amorphous In-Ga-Zn oxide (In:Ga:Zn = 2:1:3), metal atom (of those within 4 Å) whose 1s level changes most at interstitial H (charge +1)
functional: HSE06 on r²SCAN geometries
remark: such values missed their lab check, which had only other elements; a learned potential made the glass; some sites include a lasting rearrangement of the glass
unsigned ¹¹⁵In QCC (C_Q), avg. of 12 In sites: 216 MHz
smallest ¹¹⁵In NMR quadrupolar coupling magnitude C_Q among 12 sites where the atom in question is indium: 37 MHz
largest absolute ¹¹⁵In quadrupole coupling constant C_Q among 12 sites where the atom is In: 307 MHz
1σ width of the distribution of indium-115 quadrupolar coupling (C_Q) magnitudes over 12 In sites: 80 MHz
absolute value of C_Q(¹¹⁵In), averaged over the 6 sites with 5-fold oxygen coordination: 231 MHz
absolute value of C_Q(¹¹⁵In), averaged over the 5 sites with 6-fold oxygen coordination: 207 MHz